Formula & Case & Theory & Remark & Shortest Al-N distance across the interface [Å] & Shortest Al-Ti distance across the interface [Å] \\
\hline
the coincidence interface of Al(111) with Ti-terminated TiN(111) & matched at 13:12 surface cells, rotated by 16.1°, TiN strained by -1.7% and -1.7% & r²SCAN & an idealized interface & 3.73 & 2.75 \\